Computed values

DFT-r2SCAN gives La₂Rh₂AsPO₂ (P4mm, no. 99) a field gradient Vzz (Rh) of 1.19 ×10²¹ V/m², a field gradient's asymmetry (Rh) of 0.61, a field gradient Vzz (As) of -3.46 ×10²¹ V/m², a field gradient's asymmetry (As) of 0.00, a quadrupole coupling size (As) of 26.0 MHz and a highest NQR line (As) of 13.0 MHz. DFT-r2SCAN gives GaSn (Cmcm, no. 63) a resistivity times mean free path along worst axis of 9.76 ×10⁻¹⁶ Ω m². DFT-r2SCAN predicts that TaNbAu₂ (Pmma, no. 51) has a formation energy of -0.12 eV per atom. DFT-r2SCAN predicts that ScNbCo₂Bi₂ (Pmn2₁, no. 31) has a distance to the next valence band of 0.13 eV. r²SCAN+rVV10 gives BaAg₂Se₂ (Pnma, no. 62) a field gradient Vzz (Ba) of -4.85 ×10²¹ V/m², a field gradient's asymmetry (Ba) of 0.30, a quadrupole coupling size (Ba) of 27.7 MHz and a highest NQR line (Ba) of 14.0 MHz. DFT-r2SCAN predicts that Ta5Ga2Sb (Fmmm) has a states at the Fermi level of 0.52 per eV per atom. r²SCAN+rVV10 predicts that C22H16N2O14 (P-1) has a bulk over shear modulus of 2.04, a longitudinal sound speed of 4.31 km/s, a transverse sound speed of 2.35 km/s, a mean sound speed of 2.62 km/s, a Debye temperature of 370 K and a minimum lattice thermal conductivity of 1.1 W/(m K). DFT-r2SCAN gives Sr2MgAu (R3m) a mean Bader basin volume (Sr) of 37.4 Å³, a mean Bader basin volume (Mg) of 17.9 Å³ and a mean Bader basin volume (Au) of 57.3 Å³. r²SCAN+U predicts that Ti₅TaO₁₂ (C2/m, no. 12) has a net spin moment (with spin-orbit coupling) of 1.00 μB per formula unit. DFT-r2SCAN gives Sc₂ZrAl (I4/mmm, no. 139) a permittivity at 633 nm (ε1) of -0.08 and a permittivity at 633 nm (ε2) of 21. DFT-r2SCAN predicts that IrCu₅Zn₆ (Cmmm, no. 65) has an interband ε2 (3 eV) of 11 and an interband ε2 (5 eV) of 7.7. GW (G0W0@r²SCAN) gives tetragonal AgInS₂ a quasiparticle weight at valence top of 0.74 and a quasiparticle weight at conduction bottom of 0.78. DFT-r2SCAN gives Sr3Pt3Zn (Cmcm) a states at the Fermi level of 0.40 per eV per atom. DFT-r2SCAN gives Mn₁₅Co₄Ga (P4/mmm, no. 123) a formation energy of -0.09 eV per atom. DFT-r2SCAN predicts that V₃CrGa₂N₂ (P3m1, no. 156) has a states at the Fermi level per eV per atom of its element (V 3d) of 1.06, a states at the Fermi level per eV per atom of its element (Cr 3d) of 0.50, a states at the Fermi level per eV per atom of its element (Ga 4s) of 0.017, a states at the Fermi level per eV per atom of its element (Ga 4p) of 0.10 and a states at the Fermi level per eV per atom of its element (N 2p) of 0.087. DFT-r2SCAN gives ZrPtP (P6̄m2, no. 187) a states at Fermi level with spin-orbit coupling of 0.57 per eV per atom and a cohesive energy with spin-orbit coupling of 5.92 eV/atom. DFT-r2SCAN predicts that YTaCo (P4/nmm, no. 129) has a bulk modulus of 115 GPa. DFT-r2SCAN predicts that Sc₄Ni₂Cu (R3̄m, no. 166) has a formation energy of -0.29 eV per atom. DFT-r2SCAN predicts that SrNiGe₃ (I4mm, no. 107) has a formation energy of -0.46 eV per atom. r²SCAN+rVV10 shifted to the HSE06 gap gives Rb₂NaHoCl₆ (I4/m, no. 87) (remark: 4f levels left out) an onset of direct absorption at 1 per μm of 6.89 eV, a theoretical onset above band gap of 0.10 eV, an onset of direct absorption at 10 per μm of 7.05 eV, a direct absorption at 589 nm of 0.00 per μm and an efficiency of an ideal solar cell 0.5 μm thick by direct absorption of 0.0 %. r²SCAN+rVV10 predicts that RaCe₂S₃ (P3̄m1, no. 164) has a volume of 27.3 Å³ per atom. DFT-r2SCAN gives BaEu2ZnO5 (Pnma) an effective density of valence states at 300 K of 2.5e+20 per cm³, a distance to the next valence band of its spin of 0.00 eV and a distance to the valence top of the other spin of 0.40 eV. r²SCAN+rVV10 predicts that RbAs (P212121) has a bulk over shear modulus of 2.16, a longitudinal sound speed of 2.74 km/s, a transverse sound speed of 1.47 km/s, a mean sound speed of 1.64 km/s, a Debye temperature of 151 K and a minimum lattice thermal conductivity of 0.30 W/(m K). DFT-r2SCAN predicts that La₃Mg₂Zn (Cmmm, no. 65) has a width of hyperbolic range of 0.00 eV and a mean interband ε2 from 800 to 2500 nm of 33. DFT-r2SCAN gives Y₄PtGa₃ (Pmm2, no. 25) a mean Bader charge (Y) of 1.62 e, a mean Bader charge (Pt) of -2.18 e and a mean Bader charge (Ga) of -1.43 e. DFT-r2SCAN gives ZnPd₂PtO₆ (Cmmm, no. 65) a volume of 11.1 Å³ per atom. r²SCAN+U predicts that Tl₂CuZnF₆ (I4/mmm, no. 139) has a sizes of spin moments (with spin-orbit coupling, Cu) of 0.79 μB. r²SCAN+U+rVV10 gives Mg₂CoBr₆ (P3̄1m, no. 162) a largest spin moment within a sphere of 2.67 μB. r²SCAN+rVV10 predicts that C20H16Cu2N4O21V8 (P-1) has a bulk over shear modulus of 1.60, a longitudinal sound speed of 4.08 km/s, a transverse sound speed of 2.38 km/s, a mean sound speed of 2.64 km/s, a Debye temperature of 352 K and a minimum lattice thermal conductivity of 0.98 W/(m K). r²SCAN+U shifted to the HSE06 gap gives MgZnNiMnTi₄O₁₂ (P1, no. 1) an onset of direct absorption at 1 per μm of 3.42 eV, a theoretical onset above band gap of 0.01 eV, an onset of direct absorption at 10 per μm of 3.62 eV, a direct absorption at 589 nm of 0.00 per μm and an efficiency of an ideal solar cell 0.5 μm thick by direct absorption of 1.6 %. r²SCAN+rVV10 shifted to the HSE06 gap gives C9H6N2O (P-1) an onset of direct absorption at 1 per μm of 4.36 eV, a theoretical onset above band gap of 0.10 eV, an onset of direct absorption at 10 per μm of 4.40 eV, a direct absorption at 589 nm of 0.00 per μm and an efficiency of an ideal solar cell 0.5 μm thick by direct absorption of 0.0 %. DFT-r2SCAN gives the 193Ir Mössbauer spectrum of Zr₃IrGa₅ (P6̄2m, no. 189) an isomer shift against Ir metal (Ir) of 0.68 mm/s.